Q: What does LDA give for rutile magnesium difluoride (space group P4_2/mnm) ((001) plane strained biaxially by +1%, remaining dimensions unchanged)?
A: The energy relative to the unstrained structure is 1.583 meV/atom and the ⟨σ∥⟩ (tension positive) is 2.312 GPa.

Q: What does MACE-MPA-0+D3(BJ) (machine-learned potential) give for monoclinic elemental selenium (space group P2_1/c) (-1% (001) biaxial strain)?
A: The energy relative to the unstrained structure is 0.363 meV/atom and the ⟨σ∥⟩ (tension positive) is -0.189 GPa.